DFT results

PBEsol on r²SCAN geometries predicts that calcium diffusion via vacancies in RuAl (ruthenium aluminide) (space group Pm-3m, #221) (on Ru's site, paired with a vacancy of Ru) (remark: the same calculation in r2SCAN missed its lab check; an upper bound) has an activation energy of diffusion at a fixed vacancy concentration of 1.97 eV.
PBEsol ΔSCF on r²SCAN+rVV10 geometries gives a surface Al atom (bonded to 5 O, and to O of the adsorbate; 1.9 Å below the adsorbate-free surface's top heavy atom) beside intact adsorbed SiPh(OMe)3 on amorphous Al2O3 bearing 7.2 OH groups per square nanometer (coverage 0.45 per nm²) (remark: its lab check passed, but had no case like this; one small patch, and a learned potential made the glass; the surface is metastable, as it has a lower form) a core-level Al 2p3/2 binding-energy shift (relative to the substrate's own line) of 0.75 eV.
harmonic transition-state theory on optB88-vdW//rev-vdW-DF2 predicts that the reaction Ni(CH3N(CH3)CH2C(CH3)O)(dmap)* → Ni(dmap)* + CH3N(CH3)CH2C(CH3)O* on Al-terminated NiAl(100) (dmap: 1-dimethylamino-2-propoxide) (remark: the same calculation in rev-vdW-DF2 missed its lab check on barriers; an earlier saddle may be higher) has a log10 of the backward rate constant in s⁻¹ (300 °C, per site at unit coverages) of -2.3.
rev-vdW-DF2 gives an ordered monolayer of the carboxylic acid C7HF5O2 (R-COOH → RCOO* + ½ H2, R = pentafluorophenyl) on clean TiN(100) surface (3.2 molecules per nm², 2 per cell) (remark: not checked against measurements) a reaction energy per molecule (from the uncoated surface and the gas, negative if favourable) of -2.66 eV, a reaction energy per area (from the uncoated surface and the gas, negative if favourable) of -8.5 eV/nm² and a work function of the uncoated surface of 3.18 eV.